Computed values

* TlNi₂Se₂ (I4/mmm): DFT (r2SCAN) net magnetization 0.00 μB per atom
* MgHg2 (I4/mmm): anisotropic Eliashberg theory in r2SCAN anisotropic Eliashberg Tc (r2SCAN) 1.0 K [experiment: superconducting temperature 4 K (tI6 (MoSi2))]
* AgHg₂Te₂I (Cm): HSE06 with spin-orbit coupling ΔE_valley (VBM, HSE06) 0.000 meV, Eg^dir − Eg (HSE06+SOC) 0.00 eV
* AuI (Cmme): DFT (r2SCAN) calculated E_gap 1.68 eV